Calculations on Cd4Zn2Se3Te3 in P3m1 with r2SCAN yield a calculated maximum gap around the Fermi energy of 0.766 eV and a calculated HOMO-LUMO energy gap ΔE$_{HL}$ of 0.766 eV.
With rev-vdW-DF2, we obtain for a neutral Cu interstitial in K4AuCuAs2 in C2/m (32-atom cell, from the pure elements) (remark: doubtful: it includes the strain energy of another functional's geometry) a formation enthalpy of 1.97 eV.